Computed values

ordered Cd0.6Zn0.4S0.6Se0.4 [Cm]; DFT (PBEsol); hole effective mass mh* harmonically averaged over directions 0.249 mₑ
ordered Ga0.5Al1.5O3 [R3]; PBE+D3; hole effective mass mh* harmonically averaged over directions 1.821 mₑ